{"compound": "silicon nitride cluster model Si(NH2)3-N(SiH3)2 in the second intermediate state of its Si–N bond-breaking reaction with aqueous H2PO4⁻", "system": "3 further explicit waters, etchant at 1 mol/L, associative path; at this point: adduct", "method": "B3LYP-D4/C-PCM", "Si-N distance (bond to the leaving group) [Å]": 2.070, "Si-O distance (new bond) [Å]": 1.670, "angle between the new bond and the bond to the leaving group [degrees]": 89}
{"compound": "a-SiO2 (4.1 OH/nm²)", "system": "band of the bend of OH bonded to Si (mixed with the Si-O stretch of OH bonded to Si; motion of the slab's own bonds; the 4th highest in wavenumber of 4 such; 3 modes per cell), 1.5 nm² surface cell", "method": "HSE06-D3(BJ)", "remark": "not checked against measurements; one small patch, and a learned potential made the glass; less sure, as it couples to atoms that were held", "infrared intensity (per cell, field normal to the surface) [km/mol]": 120}
{"compound": "gas-phase dissociative ionization e⁻ + AlMe(AsH3) → AlMe⁺ + AsH3 + 2 e⁻", "method": "CCSD(T)//ωB97X-D3(BJ)", "remark": "not checked against measurements", "thermochemical threshold energy at 0 K [eV]": 7.90}
{"compound": "oxidation of the Si-Si bond in the silicon cluster model SiH(SiH3)2-SiH3 by HOCl in aqueous solution", "system": "3 additional explicit water molecules, 1 M etchant, single-step oxidation", "method": "ωB97M-V/C-PCM//B3LYP-D4", "remark": "this method missed its lab check; the change with temperature is unreliable", "log10 of the Eyring rate per bond in s⁻¹ (80 °C, 1 mol/L of etchant)": -6.4}